Calculated properties

According to r²SCAN+rVV10 with HSE06 band edges, F-43m BeSe(110) on C2/m Na5NpO6(010) has a valence band step from Na5NpO6 to BeSe of 1.15 eV and a conduction band step from Na5NpO6 to BeSe of 1.54 eV.

According to r²SCAN+rVV10 with HSE06 band edges, a SrTe(100) (Fm-3m)/Ba2HfS4(001) (I4/mmm) stack has a valence band step from Ba2HfS4 to SrTe of 1.03 eV and a conduction band step from Ba2HfS4 to SrTe of 1.61 eV.

At the r²SCAN level, Ti2N on Ga2AsSb(110) shows an interfacial energy σ of 1.04 J/m2.

At the r²SCAN+rVV10 level, FeSe2(010) (Pnnm) covered by Mo2C(010) (Pbcn) shows a shortest interfacial contact distance of 2.21 Å and an interface dipole potential step ΔV of -0.35 eV.

According to r²SCAN with HSE06 band edges, a Dy/4H-SiC(0001) stack (remark: this method failed its lab check; 4f levels left out) has an n-type barrier height of 0.96 eV and a p-type barrier height of 2.18 eV.

According to r²SCAN with hybrid band edges, the a-HfO1.71N0.19/1L-MoS2 heterojunction (remark: a learned potential made the glass; this method failed its lab check) has a conduction band step from MoS2 to HfO1.71N0.19 of 2.334 eV and a valence band step from HfO1.71N0.19 to MoS2 of 0.873 eV.

At the r²SCAN+rVV10 level, GaN(10-10) (P6_3mc) covered by Ti6O(10-10) (P-31c) (remark: this method failed a lab check: work of separation) shows a W_sep of 3.49 J/m2.

At the r²SCAN level, Zr3Cu4Si2 on SiGe(110) shows an interfacial energy σ of 0.71 J/m2.